Ba2Mg6Pb3 in P-62m
functional: r²SCAN
formation energy: -0.38 eV per atom

Al2Te4O11 in P2_1/c
functional: r²SCAN
formation energy: -1.73 eV per atom

Zr2Cd3 in I4/mmm
functional: r²SCAN
formation energy: -0.14 eV per atom

Ba3VO6 in Cmc2_1
functional: r²SCAN
formation energy: -2.81 eV per atom

Tl2SnTe3 in Pnma
functional: r²SCAN
formation energy: -0.33 eV per atom

ScSbTe3 in Pnma
functional: r2SCAN+D4
formation energy: -0.77 eV per atom

LiTiO2 in Fd-3m
functional: r²SCAN
formation energy: -2.83 eV per atom

La3RhSe2 in Immm
functional: r²SCAN
formation energy: -1.74 eV per atom